Simulation summary

Calculations on the Au_Ga defect in hexagonal GaN (charge -1, spin 1/2, about C3v symmetry, nucleus: Ga with 4 N at 1.88 to 1.96 Å, 3.21 Å from the atom with the most spin, mean of 6 alike) with hybrid DFT (HSE06) (remark: the isotropic part lacks core polarization) yield an isotropic ⁶⁹Ga hyperfine coupling a of -4.67 MHz and an axial ⁶⁹Ga hyperfine coupling b (A∥ = a + 2b) of 0.36 MHz.